First-principles data

formula & space group & system & theory & remark & formation enthalpy [eV per atom] \\
\hline
RuFe & Cmmm & - & vdW-DF2 & doubtful: it includes the strain energy of another functional's geometry & 0.42 \\
Cd2SSe & R3m & R3m order with 25% unlike pairs & PBE & - & -0.62 \\
HfZr2MoB8 & Pmmm & - & PBE & doubtful: it includes the strain energy of another functional's geometry & -0.83 \\
MgZn$_{4}$O$_{5}$ & R3m & - & PBEsol & - & -1.72 \\
NiCu & P$\bar{6}$m2 & - & revPBE & doubtful: it includes the strain energy of another functional's geometry & 0.07 \\
boron antimonide (BSb) & P6$_{3}$/mmc & - & rev-vdW-DF2 & - & 0.88 \\
BaCr$_{2}$SnO$_{6}$ & P4/mmm & - & PBEsol & - & -2.00 \\
HfZrTi$_{2}$O$_{8}$ & Cm & - & PBEsol & - & -3.34 \\
Co$_{3}$NiC$_{2}$ & Pm & - & SCAN & doubtful: it includes the strain energy of another functional's geometry & 0.19 \\
AgNiAlF6 & P321 & - & PBE+U & - & -2.69 \\
TiCoPt$_{2}$Al$_{2}$ & Amm2 & - & PET-OMat-S (machine-learned potential) & - & -0.76 \\
AuMg$_{3}$ & P$\bar{6}$m2 & - & LAK & doubtful: it includes the strain energy of another functional's geometry & -0.17 \\